formula	symmetry	system	theory	remark	E_surf [J m-2]
ordered InSb0.75P0.25 (111)	P-43m	-	r²SCAN+rVV10	may be polar	0.7
Sn3InY2 (010)	Cmmm	-	DFT (r2SCAN)	-	0.8
Pd6TiLi (331)	Fm-3m	-	DFT (r2SCAN)	-	1.7
rock salt germanium telluride (311)	-	-	DFT (r2SCAN)	perhaps lowered by a distortion	0.2
LiSiBO4	I-4	(101) surface	r²SCAN+rVV10	may be polar	1.4
AlB2-type zirconium diboride (10-12)	-	-	DFT (r2SCAN)	-	3.5
La3NS3 (101)	Pnma	-	DFT (r2SCAN)	-	0.6
Pd3C	R-3c	(01-12) surface	DFT (r2SCAN)	-	1.4